Computed values

XeF2 adsorbed on W(110), with half a layer of O in threefold hollows (2×1), coverage 0.88 per nm², reacted: split into Xe (unbound) and 2 × F (on W), 2 Xe-F bonds opened
functional: vdW-DF2
d_min(F_ads-W_surf): 2.17 Å